{"formula": "Ca3Ni2O7", "sg": "#36", "xc": "r2SCAN+U", "root mean square displacement (RMSD) of Ca along the crystallographic a axis at 298 K [angstrom]": 0.073, "r.m.s. amplitude of vibration of calcium parallel to the b axis at 298 K [angstrom]": 0.089, "rms thermal displacement of Ca atoms parallel to c at 298 K [angstrom]": 0.089, "root mean square displacement (RMSD) of Ni along the crystallographic a axis at 298 K [angstrom]": 0.059, "r.m.s. amplitude of vibration of nickel parallel to the b axis at 298 K [angstrom]": 0.061, "rms thermal displacement of Ni atoms parallel to c at 298 K [angstrom]": 0.059}
{"formula": "BaSrSi", "sg": "#62", "xc": "r2SCAN", "root mean square displacement (RMSD) of Ba along the crystallographic a axis at 298 K [angstrom]": 0.136, "r.m.s. amplitude of vibration of barium parallel to the b axis at 298 K [angstrom]": 0.152, "rms thermal displacement of Ba atoms parallel to c at 298 K [angstrom]": 0.138, "root mean square displacement (RMSD) of Sr along the crystallographic a axis at 298 K [angstrom]": 0.131, "r.m.s. amplitude of vibration of strontium parallel to the b axis at 298 K [angstrom]": 0.116, "rms thermal displacement of Sr atoms parallel to c at 298 K [angstrom]": 0.123}